Simulation summary

triclinic K3Hg2In3O8 (space group P-1, No. 2); r²SCAN; D_calc 6.54 g/cm³; E_hull (compound itself excluded from the hull) 5 meV/atom; cohesion energy 3.55 eV atom⁻¹
Eu2AlTaO6 (space group R-3); r²SCAN; D_calc 8.61 g/cm³; E_hull (compound itself excluded from the hull) -34 meV/atom; cohesion energy 6.63 eV atom⁻¹